Relaxed structures from a DFT study of interstitial H near the interface of HfSiO4 on Si(001)

They can include metastable forms and reference structures, such as a clean host or a free molecule. Learned potentials proposed many of the starting structures, and made any amorphous part.

A periodic cell (H5Hf19O88Si123, charge +1), relaxed in r2SCAN:
235
Lattice="10.8885 0 0 0 10.8885 0 -1.2979 0.0441 32.6726" pbc="T T T"
O 1.219 3.926 0.049
O 3.598 6.789 0.042
O 9.248 1.42 0.108
Si 0.257 5.204 0.448
Si 4.835 5.755 0.44
Si 5.643 10.232 0.438
Si 8.103 2.486 0.607
Si 7.445 8.637 0.614
Si 10.35 0.34 0.669
Si 2.292 2.877 0.744
Si 2.568 7.9 0.722
Si 9.326 4.169 1.711
Si 6.486 1.23 1.754
Si 6.46 6.865 1.786
Si 3.851 9.519 1.837
Si 3.851 4.141 1.905
Si 9.198 9.563 1.871
Si 1.046 1.401 2.026
Si 1.108 6.713 2.05
Si 5.2 2.676 3.146
Si 7.896 5.479 3.078
Si 10.567 8.167 3.212
Si 2.472 10.876 3.215
Si 7.863 0.019 3.269
Si 10.583 2.836 3.272
Si 5.132 8.144 3.272
Si 2.511 5.423 3.381
Si 6.57 4.081 4.492
Si 3.81 1.377 4.566
Si 9.229 1.42 4.592
Si 9.197 6.812 4.555
Si 1.087 9.519 4.561
Si 6.506 9.529 4.611
Si 1.081 4.093 4.673
Si 3.827 6.825 4.691
Si 10.619 0.029 5.909
Si 7.884 2.766 5.948
Si 5.223 5.425 5.935
Si 5.15 0.02 5.952
Si 2.447 2.705 5.972
Si 10.581 5.485 5.952
Si 2.429 8.195 5.982
Si 7.869 8.164 5.955
Si 1.078 1.355 7.331
Si 6.521 1.391 7.294
Si 3.824 4.091 7.291
Si 9.244 4.114 7.329
Si 1.057 6.834 7.315
Si 6.535 6.798 7.34
Si 3.794 9.559 7.338
Si 9.254 9.551 7.273
Si 7.886 0.016 8.633
Si 2.447 5.464 8.634
Si 2.436 0.017 8.712
Si -0.281 2.74 8.68
Si 5.175 2.747 8.662
Si 7.896 5.458 8.715
Si -0.289 8.203 8.661
Si 5.158 8.177 8.685
Si 3.827 1.402 10.029
Si 9.216 1.372 10.02
Si 1.109 4.114 10.018
Si 3.775 6.816 10.038
Si 9.257 6.853 10.043
Si 6.545 9.55 10.029
Si 6.512 4.094 10.059
Si 1.064 9.529 10.053
Si 5.188 0.04 11.38
Si 7.851 2.705 11.413
Si 2.496 2.782 11.383
Si -0.248 5.492 11.368
Si 5.145 5.473 11.404
Si 2.422 8.168 11.423
Si 7.891 8.195 11.419
Si -0.317 10.897 11.372
Si 1.101 1.382 12.629
Si 9.248 4.121 12.659
Si 3.828 9.562 12.713
Si 6.49 1.361 12.843
Si 3.832 4.126 12.824
Si 1.072 6.813 12.823
Si 6.5 6.835 12.762
Si 9.234 9.565 12.801
Si -0.231 2.762 13.928
Si 2.437 0.044 14.003
Si 7.864 5.411 14.044
Si 5.166 8.251 14.131
Si 5.155 2.752 14.239
Si 2.471 5.482 14.2
Si -0.315 8.185 14.169
Si 7.854 10.877 14.21
Si 9.322 1.46 15.304
Si 1.052 4.05 15.415
Si 9.101 6.834 15.441
Si 1.151 9.577 15.42
Si 3.657 1.389 15.501
Si 3.861 6.878 15.548
Si 6.605 4.086 15.572
Si 6.515 9.506 15.672
Si -0.124 0.215 16.628
Si -0.488 5.314 16.601
Si 5.632 5.888 16.713
Si 8.358 2.99 16.79
Si 2.739 8.523 16.827
Si 4.888 10.796 16.81
Si 2.01 2.467 16.885
Si 7.32 7.565 16.869
O 9.365 4.218 17.264
O 0.901 1.297 17.411
O 3.842 9.65 17.553
H 9.988 10.358 17.649
O 0.337 6.166 17.718
O 5.349 0.839 18.088
O 8.191 2.079 18.109
H 5.267 5.547 18.111
O 2.101 8.191 18.312
O 2.366 3.026 18.368
O 7.619 7.582 18.494
Hf 0.584 7.182 19.335
O 3.129 0.681 19.609
Si 4.763 1.032 19.572
O 9.919 8.585 19.782
Hf 3.181 9.454 19.846
O -0.339 0.496 19.863
Hf 1.494 2.126 19.949
Hf 8.808 1.774 19.954
O 9.782 5.918 20.02
O -0.156 3.283 20.139
O 5.075 2.478 20.191
O 4.28 5.085 20.227
O 4.121 7.788 20.22
O 7.469 0.442 20.288
Hf 8.227 7.336 20.337
O 1.271 9.284 20.335
O 1.911 6.319 20.45
O 5.171 10.562 20.442
O 8.281 3.68 20.479
Si -0.237 9.882 20.508
Si 9.687 4.416 20.721
Si 3.499 6.391 20.801
Si 4.222 3.645 20.969
O 2.688 3.182 21.077
O 7.616 9.045 21.25
Si 6.596 10.383 21.392
O 6.95 6.336 21.639
O 1.376 1.014 21.93
O 9.28 1.708 22.141
O 3.153 9.847 22.099
O -0.63 9.93 22.074
O 9.946 4.742 22.296
O 4.948 3.9 22.428
O 3.725 6.512 22.39
O 9.246 7.373 22.364
O 6.882 0.542 22.648
O 5.721 9.257 22.551
Si 2.672 0.392 22.755
O 3.862 1.433 22.977
Si 7.981 1.626 23.152
Si 9.596 6.028 23.221
Hf 7.348 8.095 23.18
Hf -0.191 0.417 23.321
Hf 6.353 5.265 23.281
Hf 4.082 8.268 23.273
O 7.093 2.952 23.507
O 8.16 5.844 24
O 5.733 7.073 23.955
O 2.048 7.988 23.975
Hf 5.047 2.575 24.099
O 1.868 0.134 24.168
O -0.034 6.201 24.203
O 8.89 0.98 24.371
O 7.833 9.173 24.679
Si 1.307 6.812 24.841
O -0.218 10.012 24.937
O 5.702 1.008 25.042
O 2.393 5.615 25.133
O 3.976 9.202 25.149
H 2.448 2.322 25.209
O 5.539 4.384 25.154
O 3.061 3.067 25.288
Hf 1.764 9.414 25.721
Hf 8.895 10.31 25.825
Si 2.519 4.415 26.194
O 0.984 7.654 26.183
Si 5.916 0.971 26.624
Si 4.526 9.187 26.689
O 1.077 4.189 26.891
O 7.467 0.645 26.976
O -1.034 1.152 26.959
O 5.634 8.056 27.027
O 5.562 2.431 27.181
Hf 5.713 4.368 27.219
O 5.096 10.61 27.191
O 1.264 10.674 27.159
O 3.592 4.605 27.39
O 9.013 9.137 27.408
O 3.136 9.035 27.487
O 7.639 4.626 27.712
Si 0.238 0.752 27.822
O 1.141 1.995 28.416
O 5.216 6.077 28.645
Si 5.82 7.588 28.598
Hf 8.445 1.049 28.718
Hf 0.61 4.067 28.773
O 9.59 3.154 28.907
Si 8.502 8.843 28.908
Si 8.656 4.544 28.976
O -0.914 5.558 29.035
O 7.405 7.634 28.961
O 3.534 0.825 29.059
O -0.54 0.229 29.169
O 5.243 3.748 29.487
O 7.875 10.214 29.486
Si 2.32 1.676 29.606
O 1.636 5.69 29.604
O 4.921 8.511 29.55
O 7.154 2.033 29.742
Hf 3.688 5.023 29.719
Hf 3.389 9.751 29.666
O -1.058 8.46 29.817
O 2.421 3.295 29.892
O 1.655 8.768 29.925
O 7.711 4.509 30.302
Si 6.535 3.357 30.401
Hf 0.199 6.99 30.412
O 1.583 0.671 30.646
Hf 0.229 10.077 30.765
O 3.881 10.237 31.545
O 3.995 5.358 31.587
O -0.943 6.068 31.702
O 6.097 3.154 31.93
H 6.566 8.279 31.914
O -1.049 10.775 32.021
O 0.415 8.394 32.051
H 1.717 2.227 32.332

A periodic cell (H5Hf19O88Si123, net moment 1 μB), relaxed in r2SCAN:
235
Lattice="10.8885 0 0 0 10.8885 0 -1.2979 0.0441 32.6726" pbc="T T T"
O 1.209 3.934 0.074
O 3.607 6.82 0.092
O 9.255 1.432 0.154
Si 0.259 5.227 0.445
Si 4.84 5.773 0.421
Si 5.631 10.244 0.43
Si 8.113 2.507 0.632
Si 7.442 8.653 0.611
Si 10.359 0.347 0.689
Si 2.29 2.883 0.743
Si 2.555 7.928 0.719
Si 9.34 4.186 1.728
Si 6.487 1.238 1.755
Si 6.463 6.875 1.782
Si 3.85 9.531 1.847
Si 3.856 4.154 1.893
Si 9.194 9.57 1.876
Si 1.05 1.415 2.043
Si 1.111 6.726 2.055
Si 5.199 2.686 3.139
Si 7.897 5.493 3.079
Si 10.565 8.173 3.212
Si 2.476 10.886 3.223
Si 7.86 0.027 3.27
Si 10.588 2.85 3.285
Si 5.134 8.152 3.269
Si 2.514 5.428 3.376
Si 6.569 4.089 4.483
Si 3.814 1.388 4.565
Si 9.229 1.427 4.589
Si 9.197 6.82 4.555
Si 1.086 9.527 4.557
Si 6.506 9.534 4.609
Si 1.089 4.105 4.677
Si 3.83 6.829 4.684
Si 5.151 0.026 5.95
Si 10.617 0.033 5.906
Si 7.881 2.772 5.943
Si 5.224 5.429 5.931
Si 2.451 2.711 5.974
Si 10.581 5.492 5.952
Si 2.429 8.199 5.974
Si 7.869 8.17 5.956
Si 1.078 1.357 7.322
Si 6.521 1.396 7.288
Si 3.828 4.096 7.287
Si 9.243 4.117 7.32
Si 1.058 6.841 7.308
Si 6.534 6.801 7.332
Si 3.792 9.563 7.327
Si 9.254 9.554 7.268
Si 7.885 0.018 8.631
Si 2.447 5.469 8.63
Si 2.434 0.017 8.707
Si -0.282 2.74 8.673
Si 5.174 2.748 8.662
Si 7.894 5.459 8.711
Si -0.29 8.207 8.66
Si 5.155 8.18 8.678
Si 3.823 1.4 10.019
Si 9.217 1.372 10.011
Si 1.108 4.113 10.002
Si 3.774 6.821 10.027
Si 9.255 6.852 10.032
Si 1.068 9.529 10.046
Si 6.54 9.551 10.015
Si 6.512 4.094 10.053
Si 5.181 0.036 11.377
Si 7.853 2.701 11.411
Si 2.492 2.784 11.38
Si -0.25 5.485 11.36
Si 5.141 5.473 11.399
Si 2.424 8.168 11.426
Si 7.884 8.191 11.411
Si -0.316 10.897 11.371
Si 1.101 1.384 12.622
Si 9.248 4.118 12.649
Si 3.831 9.559 12.712
Si 6.485 1.358 12.828
Si 3.83 4.125 12.814
Si 1.073 6.799 12.806
Si 6.489 6.837 12.751
Si 9.229 9.557 12.78
Si -0.234 2.762 13.945
Si 2.438 0.049 14.009
Si 7.854 5.402 14.04
Si -0.322 8.167 14.146
Si 5.165 8.243 14.146
Si 5.155 2.753 14.235
Si 2.471 5.478 14.205
Si 7.844 10.864 14.193
Si 9.3 1.443 15.283
Si 1.063 4.042 15.419
Si 9.085 6.829 15.413
Si 1.141 9.553 15.373
Si 3.67 1.399 15.491
Si 6.606 4.081 15.57
Si 3.849 6.874 15.553
Si 6.53 9.498 15.666
Si -0.155 0.167 16.584
Si -0.491 5.324 16.605
Si 5.62 5.875 16.718
Si 8.361 2.962 16.817
Si 2.721 8.541 16.826
Si 4.902 10.8 16.814
Si 1.999 2.433 16.912
Si 7.327 7.546 16.901
O 9.368 4.207 17.224
O 0.892 1.246 17.28
O 3.855 9.644 17.44
H 9.969 10.312 17.613
O 0.305 6.238 17.66
O 5.367 0.812 18.097
O 8.202 2.036 18.102
H 5.247 5.505 18.104
O 2.033 8.257 18.266
O 2.336 2.954 18.386
O 7.644 7.552 18.494
Hf 0.563 7.224 19.338
O 3.145 0.634 19.565
Si 4.77 1.001 19.594
O -0.327 0.482 19.815
O 9.895 8.606 19.808
Hf 8.819 1.724 20.008
O 9.817 5.913 19.997
O 4.148 7.742 19.995
Hf 3.179 9.441 19.987
Hf 1.495 2.091 20.076
O 5.065 2.454 20.209
O -0.123 3.276 20.163
O 4.324 5.055 20.211
O 7.459 0.396 20.288
O 1.944 6.286 20.3
O 8.309 3.678 20.39
Hf 8.246 7.314 20.392
O 1.242 9.211 20.36
O 5.168 10.537 20.471
Si -0.246 9.896 20.57
Si 9.699 4.409 20.711
Si 3.525 6.395 20.687
Si 4.236 3.64 20.998
O 2.699 3.199 21.112
O 7.579 9.002 21.277
Si 6.592 10.366 21.442
O 7.037 6.247 21.659
O 1.456 0.869 21.8
O 9.207 1.701 22.094
O 3.187 9.725 22.069
O -0.64 10.044 22.095
O 9.915 4.756 22.282
O 3.65 6.613 22.262
O 9.287 7.379 22.355
O 4.893 3.909 22.483
O 5.719 9.229 22.613
Si 2.666 0.271 22.727
O 6.829 0.574 22.651
O 3.846 1.323 22.927
Si 7.943 1.659 23.139
Si 9.651 6.044 23.227
Hf 7.339 8.012 23.209
Hf 6.535 5.055 23.339
O 7.218 3.084 23.407
Hf 4.131 8.178 23.366
Hf -0.175 0.565 23.459
H 0.425 2.299 23.832
O 5.731 6.961 23.925
O 2.09 7.974 24.04
O 8.237 5.908 24.055
O 1.872 10.833 24.101
Hf 4.618 2.656 24.172
O 0.034 6.194 24.184
O 8.801 0.974 24.371
O 7.834 9.108 24.696
Si 1.34 6.805 24.894
O 5.679 1.279 25.049
O -0.229 10.093 25.065
O 5.631 4.41 25.18
O 2.437 5.646 25.214
O 3.975 9.209 25.198
O 3.102 3.107 25.351
Hf 1.71 9.441 25.732
Hf 8.831 10.328 25.816
Si 2.545 4.365 26.2
O 0.957 7.67 26.21
Si 5.896 1.095 26.615
Si 4.528 9.266 26.718
O 1.088 4.25 26.935
O 7.427 0.668 26.966
O -1.069 1.167 26.981
O 5.669 8.178 27.098
O 5.038 10.734 27.126
Hf 5.712 4.428 27.2
O 5.631 2.502 27.329
O 1.232 10.611 27.287
O 8.956 9.178 27.434
O 3.589 4.618 27.459
O 3.172 9.069 27.567
O 7.626 4.727 27.743
Si 0.207 0.765 27.831
O 1.124 2.01 28.414
Si 5.802 7.651 28.65
Hf 8.406 1.093 28.702
O 5.192 6.143 28.658
Hf 0.602 4.088 28.771
O 9.567 3.215 28.898
Si 8.463 8.895 28.932
Si 8.646 4.607 28.989
O 7.382 7.676 29.044
O 3.538 0.844 29.084
O -0.921 5.62 29.06
O -0.591 0.301 29.206
O 7.841 10.268 29.515
Si 2.306 1.694 29.589
O 5.246 3.803 29.572
O 1.621 5.715 29.64
O 4.907 8.558 29.627
Hf 3.342 9.765 29.641
Hf 3.682 5.041 29.68
O 7.182 2.077 29.82
O -1.086 8.508 29.835
O 2.404 3.307 29.902
O 1.61 8.759 29.937
O 7.726 4.563 30.338
Si 6.553 3.41 30.439
Hf 0.178 7.012 30.377
O 1.574 0.669 30.628
Hf 0.2 10.096 30.739
O 3.983 5.391 31.585
O 3.842 10.259 31.566
O -0.946 6.099 31.723
H 6.578 8.288 31.921
O 6.123 3.211 31.983
O 0.403 8.419 32.069
O -1.029 10.783 32.064
H 1.698 2.217 32.333

A periodic cell (H5Hf19O88Si123, net moment 1 μB), relaxed in r2SCAN:
235
Lattice="10.8885 0 0 0 10.8885 0 -1.2979 0.0441 32.6726" pbc="T T T"
O 3.6 6.779 0.041
O 9.253 1.412 0.1
O 1.223 3.919 0.057
Si 4.837 5.744 0.436
Si 5.64 10.219 0.431
Si 0.255 5.193 0.461
Si 8.102 2.475 0.597
Si 7.446 8.628 0.622
Si 10.352 0.333 0.676
Si 2.569 7.889 0.723
Si 2.294 2.868 0.757
Si 9.322 4.156 1.718
Si 6.489 1.22 1.754
Si 6.461 6.853 1.792
Si 3.852 9.509 1.84
Si 3.857 4.133 1.914
Si 9.2 9.557 1.882
Si 1.046 1.392 2.039
Si 1.11 6.706 2.057
Si 7.899 5.469 3.092
Si 5.206 2.667 3.157
Si 10.571 8.161 3.226
Si 2.475 10.866 3.228
Si 7.864 0.013 3.28
Si 10.583 2.827 3.286
Si 5.133 8.134 3.281
Si 2.516 5.417 3.392
Si 6.576 4.07 4.511
Si 3.817 1.366 4.582
Si 9.232 1.411 4.612
Si 9.204 6.802 4.572
Si 1.094 9.509 4.582
Si 6.51 9.519 4.625
Si 1.086 4.085 4.688
Si 3.832 6.816 4.709
Si 10.625 0.021 5.929
Si 5.157 0.01 5.971
Si 2.454 2.695 5.988
Si 7.891 2.757 5.971
Si 5.229 5.417 5.954
Si 10.59 5.476 5.972
Si 2.437 8.184 6.005
Si 7.875 8.155 5.972
Si 6.529 1.38 7.318
Si 3.832 4.08 7.313
Si 1.067 6.822 7.343
Si 9.261 9.54 7.296
Si 1.087 1.346 7.353
Si 9.254 4.104 7.353
Si 6.544 6.789 7.363
Si 3.803 9.548 7.364
Si -0.269 2.731 8.704
Si 5.184 2.737 8.683
Si 2.459 5.45 8.661
Si 7.908 5.451 8.736
Si -0.28 8.195 8.683
Si 5.17 8.166 8.71
Si 2.446 10.897 8.733
Si 7.895 10.894 8.658
Si 9.228 1.362 10.046
Si 3.84 1.39 10.053
Si 1.122 4.099 10.051
Si 6.525 4.084 10.081
Si 3.789 6.803 10.066
Si 9.269 6.846 10.069
Si 1.076 9.52 10.077
Si 6.558 9.538 10.06
Si 5.196 0.028 11.402
Si 7.864 2.697 11.431
Si 2.51 2.761 11.409
Si -0.234 5.486 11.388
Si 5.166 5.463 11.426
Si 2.434 8.158 11.44
Si 7.908 8.185 11.445
Si -0.303 10.889 11.394
Si 1.117 1.36 12.663
Si 9.264 4.113 12.676
Si 3.833 9.55 12.736
Si 3.85 4.11 12.844
Si 1.087 6.808 12.849
Si 6.522 6.825 12.791
Si 9.255 9.555 12.831
Si 6.504 1.351 12.861
Si -0.207 2.764 13.928
Si 2.436 10.895 14.033
Si 7.893 5.404 14.056
Si 5.184 8.244 14.128
Si 2.492 5.475 14.205
Si -0.29 8.181 14.202
Si 7.871 10.873 14.222
Si 5.17 2.733 14.254
Si 9.349 1.463 15.303
Si 1.07 4.052 15.423
Si 3.655 1.366 15.507
Si 9.129 6.822 15.466
Si 3.89 6.869 15.546
Si 1.175 9.548 15.5
Si 6.634 4.074 15.571
Si 6.528 9.488 15.67
Si -0.111 0.224 16.644
Si -0.452 5.315 16.632
Si 5.659 5.875 16.699
Si 8.388 2.997 16.773
Si 4.893 10.769 16.795
Si 2.022 2.467 16.875
Si 7.334 7.557 16.852
Si 2.783 8.461 16.882
O 9.4 4.21 17.284
O 0.904 1.315 17.454
O 3.869 9.622 17.601
H 9.971 10.384 17.655
O 0.367 6.151 17.786
O 5.358 0.835 18.059
O 8.193 2.083 18.092
H 5.281 5.537 18.097
O 2.383 3.043 18.358
O 2.272 8.039 18.415
O 7.613 7.601 18.49
Hf 0.628 7.152 19.407
Si 4.76 1.031 19.531
O 3.125 0.679 19.598
O 9.953 8.564 19.772
O -0.354 0.507 19.85
Hf 8.794 1.792 19.932
Hf 1.475 2.126 19.902
Hf 3.21 9.462 19.865
O 5.072 2.483 20.136
O 9.788 5.923 20.056
O -0.159 3.298 20.168
O 4.243 5.104 20.25
O 7.439 0.477 20.259
Hf 8.22 7.354 20.325
O 1.285 9.325 20.266
O 5.167 10.557 20.406
O 8.264 3.69 20.455
Si -0.232 9.89 20.476
Si 9.664 4.418 20.743
O 1.883 6.321 20.68
O 4.02 7.843 20.677
Si 4.216 3.622 20.938
O 2.684 3.171 21.042
Si 3.475 6.323 20.993
O 7.641 9.083 21.223
Si 6.598 10.4 21.365
O 6.849 6.44 21.596
O 1.363 1.068 21.925
O -0.595 9.925 22.049
O 9.284 1.707 22.127
O 3.133 9.936 22.099
O 9.847 4.735 22.333
O 9.215 7.385 22.346
O 4.975 3.851 22.383
O 5.725 9.299 22.51
O 6.912 0.53 22.631
O 3.928 6.287 22.569
Si 2.668 0.473 22.757
O 3.865 1.495 22.984
Si 7.994 1.619 23.149
Hf 6.08 5.458 23.217
Si 9.482 6.038 23.231
Hf 7.359 8.153 23.172
Hf 4.067 8.301 23.172
Hf -0.187 0.431 23.288
O 7.103 2.909 23.553
O 7.999 5.946 23.944
O 2.038 7.937 23.873
O 5.697 7.257 24.011
Hf 5.111 2.592 24.101
O 1.856 0.197 24.167
O -0.136 6.225 24.212
O 8.918 0.982 24.363
O 7.834 9.218 24.68
Si 1.258 6.809 24.779
O -0.209 10.008 24.903
O 5.689 0.955 24.997
O 5.492 4.454 25.108
O 2.307 5.584 25.092
O 3.938 9.221 25.085
H 2.435 2.325 25.154
O 3.044 3.064 25.295
Hf 1.759 9.431 25.675
Hf 8.922 10.326 25.815
O 0.984 7.673 26.117
Si 2.482 4.408 26.172
Si 5.909 0.959 26.575
Si 4.507 9.191 26.627
O 1.052 4.183 26.9
O 7.458 0.655 26.957
O -1.036 1.156 26.959
O 5.607 8.052 26.98
O 5.546 2.448 27.073
O 1.245 10.659 27.139
Hf 5.688 4.388 27.171
O 5.089 10.603 27.159
O 3.568 4.629 27.358
O 3.125 9.041 27.437
O 9.026 9.152 27.403
O 7.616 4.622 27.688
Si 0.234 0.742 27.819
O 1.134 1.985 28.413
O 5.208 6.076 28.615
Si 5.804 7.592 28.552
Hf 8.433 1.045 28.701
Hf 0.59 4.058 28.776
O 9.566 3.147 28.895
O 7.391 7.64 28.914
Si 8.496 8.844 28.893
O 3.53 0.827 29.047
Si 8.632 4.538 28.954
O -0.937 5.55 29.026
O -0.547 0.222 29.166
O 5.219 3.739 29.46
O 4.911 8.507 29.515
O 7.863 10.212 29.475
Si 2.315 1.674 29.599
O 1.617 5.685 29.601
Hf 3.386 9.75 29.648
O 7.126 2.028 29.705
Hf 3.676 5.025 29.702
O -1.075 8.45 29.817
O 2.413 3.294 29.882
O 1.651 8.773 29.905
O 7.684 4.503 30.277
Si 6.511 3.347 30.377
Hf 0.179 6.98 30.416
O 1.582 0.669 30.64
Hf 0.228 10.072 30.762
O 3.881 10.219 31.531
O 3.987 5.354 31.571
O -0.951 6.052 31.705
O 6.093 3.134 31.911
H 6.569 8.268 31.922
O 0.421 8.38 32.041
O -1.042 10.764 32.028
H 1.716 2.22 32.34

A periodic cell (H5Hf19O88Si123, charge -1), relaxed in r2SCAN:
235
Lattice="10.8885 0 0 0 10.8885 0 -1.2979 0.0441 32.6726" pbc="T T T"
O 9.308 1.402 0.138
O 1.225 3.945 0.073
O 3.664 6.826 0.157
Si 0.269 5.24 0.427
Si 5.619 10.263 0.418
Si 4.858 5.746 0.467
Si 8.162 2.487 0.611
Si 7.435 8.667 0.621
Si 2.568 7.928 0.703
Si 10.388 0.34 0.79
Si 2.279 2.874 0.754
Si 6.508 1.243 1.747
Si 9.358 4.183 1.729
Si 6.481 6.874 1.799
Si 3.842 9.545 1.841
Si 3.85 4.134 1.917
Si 9.17 9.576 1.925
Si 1.113 6.74 2.044
Si 1.048 1.455 2.116
Si 7.915 5.489 3.09
Si 2.483 0.007 3.243
Si 5.213 2.679 3.15
Si 10.566 8.172 3.227
Si 7.842 0.035 3.301
Si 10.584 2.883 3.332
Si 5.13 8.161 3.268
Si 2.505 5.434 3.38
Si 6.576 4.09 4.499
Si 3.828 1.386 4.588
Si 9.227 1.433 4.614
Si 9.209 6.816 4.577
Si 1.09 9.529 4.572
Si 6.494 9.535 4.633
Si 1.093 4.126 4.714
Si 3.83 6.832 4.688
Si 10.62 0.035 5.922
Si 5.224 5.433 5.939
Si 5.151 0.024 5.981
Si 2.458 2.714 5.989
Si 7.882 2.774 5.968
Si 10.586 5.501 5.989
Si 2.432 8.198 5.989
Si 7.871 8.169 5.967
Si 1.084 1.358 7.341
Si 6.526 1.394 7.316
Si 3.834 4.098 7.307
Si 9.246 4.116 7.348
Si 1.065 6.846 7.339
Si 9.258 9.554 7.287
Si 6.537 6.8 7.35
Si 3.792 9.558 7.355
Si 2.452 5.466 8.65
Si 2.435 0.015 8.728
Si 7.891 0.015 8.65
Si -0.278 2.737 8.693
Si 5.178 2.749 8.68
Si 7.895 5.458 8.73
Si -0.287 8.209 8.681
Si 5.159 8.175 8.698
Si 3.83 1.398 10.042
Si 9.223 1.367 10.036
Si 1.113 4.109 10.029
Si 6.548 9.544 10.041
Si 6.516 4.09 10.079
Si 3.779 6.812 10.054
Si 9.259 6.85 10.056
Si 1.068 9.528 10.074
Si 5.189 0.031 11.392
Si 7.855 2.695 11.429
Si 2.498 2.776 11.396
Si -0.247 5.482 11.378
Si 5.145 5.466 11.42
Si 2.426 8.161 11.442
Si 7.891 8.185 11.432
Si -0.313 10.892 11.393
Si 1.109 1.375 12.644
Si 9.254 4.109 12.673
Si 3.837 9.551 12.729
Si 3.835 4.115 12.84
Si 1.074 6.796 12.834
Si 6.5 6.824 12.778
Si 9.235 9.552 12.812
Si 6.492 1.348 12.856
Si -0.225 2.75 13.943
Si 2.446 0.034 14.015
Si 7.858 5.39 14.055
Si 2.471 5.466 14.217
Si -0.318 8.163 14.174
Si 5.173 8.237 14.154
Si 7.851 10.856 14.222
Si 5.158 2.737 14.253
Si 9.32 1.441 15.305
Si 1.06 4.026 15.436
Si 9.092 6.811 15.444
Si 1.155 9.553 15.408
Si 3.673 1.37 15.518
Si 6.611 4.062 15.592
Si 3.858 6.863 15.562
Si 6.529 9.484 15.698
Si -0.129 0.179 16.613
Si -0.494 5.294 16.599
Si 5.627 5.866 16.724
Si 8.366 2.951 16.819
Si 2.736 8.518 16.836
Si 4.902 10.776 16.834
Si 2.016 2.429 16.904
Si 7.328 7.531 16.905
O 9.366 4.193 17.263
O 0.901 1.256 17.372
O 3.854 9.626 17.522
H 9.98 10.319 17.628
O 0.324 6.18 17.68
O 5.364 0.799 18.121
O 8.219 2.022 18.119
H 5.252 5.509 18.114
O 2.061 8.206 18.291
O 2.377 2.961 18.386
O 7.635 7.517 18.513
Hf 0.579 7.156 19.332
O 3.153 0.622 19.623
Si 4.786 0.978 19.619
O -0.317 0.425 19.849
O 9.909 8.546 19.791
Hf 3.195 9.399 19.927
Hf 8.84 1.695 19.99
Hf 1.518 2.078 20.011
O 9.816 5.864 20.015
O 4.159 7.71 20.062
O 5.091 2.428 20.233
O -0.111 3.242 20.16
O 4.341 5.024 20.248
O 7.504 0.365 20.318
O 1.954 6.233 20.319
Hf 8.236 7.262 20.39
O 1.266 9.187 20.363
O 8.325 3.618 20.455
Si -0.234 9.822 20.537
O 5.201 10.517 20.485
Si 9.714 4.368 20.732
Si 3.528 6.353 20.727
Si 4.251 3.602 21.018
O 2.706 3.161 21.104
O 7.594 8.964 21.285
Si 6.619 10.34 21.467
O 7.048 6.19 21.664
O 1.387 0.925 21.884
O 3.178 9.74 22.049
O 9.334 1.635 22.122
O -0.627 9.885 22.095
O 9.961 4.708 22.305
O 3.636 6.561 22.303
O 9.298 7.334 22.35
O 4.914 3.859 22.505
O 5.732 9.223 22.619
Si 2.667 0.274 22.712
O 6.918 0.549 22.675
O 3.826 1.342 22.908
Si 8.034 1.637 23.159
Si 9.665 6.013 23.232
Hf 7.348 7.976 23.214
Hf -0.182 0.365 23.365
O 7.369 3.092 23.392
Hf 6.558 5 23.362
Hf 4.139 8.164 23.351
O 5.737 6.938 23.916
O 2.083 7.982 24.002
O 8.255 5.883 24.066
O 1.86 10.859 24.091
Hf 4.528 2.677 24.217
O 0.054 6.165 24.182
O 8.922 0.957 24.378
O 7.85 9.12 24.647
Si 1.351 6.814 24.877
O 5.627 1.308 25.02
O -0.227 10.006 24.994
O 5.591 4.362 25.165
O 2.472 5.673 25.187
O 3.989 9.179 25.179
O 2.972 3.122 25.342
H 0.721 2.013 25.731
Hf 1.776 9.414 25.739
Hf 8.855 10.243 25.883
Si 2.503 4.415 26.208
O 0.975 7.659 26.203
Si 5.936 1.075 26.574
Si 4.523 9.264 26.717
O 7.459 0.629 26.849
O 1.032 4.38 26.912
Si 0.487 1.242 26.968
O 9.811 0.965 27.07
O 5.622 8.146 27.114
O 5.053 10.728 27.079
O 1.357 10.814 27.06
Hf 5.667 4.414 27.235
O 5.691 2.486 27.303
O 8.92 8.978 27.392
O 3.555 4.594 27.452
O 3.128 9.102 27.512
O 7.553 4.856 27.695
O 1.033 2.098 28.291
Hf 8.445 1.106 28.723
O 9.509 3.334 28.748
O 5.08 6.153 28.698
Si 5.711 7.655 28.689
Hf 0.535 4.167 28.758
O 3.468 0.894 28.927
Si 8.593 4.71 28.927
Si 8.37 8.861 28.903
O -0.974 5.717 29.02
O 7.289 7.641 29.091
O 7.672 10.243 29.308
Si 2.209 1.706 29.448
O 5.224 3.805 29.552
O 1.588 5.76 29.647
O 4.794 8.6 29.603
Hf 3.242 9.857 29.64
O -0.875 0.57 29.68
Hf 3.622 5.023 29.725
O 7.182 2.104 29.815
O 2.314 3.311 29.85
O 1.506 8.843 29.829
O 9.693 8.569 29.868
O 7.687 4.614 30.282
Si 6.55 3.427 30.42
Hf 0.135 7.097 30.354
O 1.61 0.646 30.518
Hf 0.098 10.194 30.718
O 3.957 5.333 31.619
O 3.824 10.307 31.552
O -0.955 6.093 31.694
H 6.596 8.303 31.938
O 6.165 3.226 31.977
O 0.468 8.357 32.01
H 1.66 2.173 32.345
O -0.846 10.628 32.361
